Calculated properties

Crystal & Space group & System & Theory & Result \\
\hline
Cu$_{2}$FeF$_{5}$ & C2/c, no. 15 & - & DFT (r2SCAN) & total magnetic moment per atom 0.6 μB per atom \\
W$_{2}$MoO$_{9}$ & P$\bar{3}$m1, no. 164 & -1.2% equibiaxial strain in (11$\bar{2}$0) & DFT (PBEsol) & computed band gap 0.3 eV \\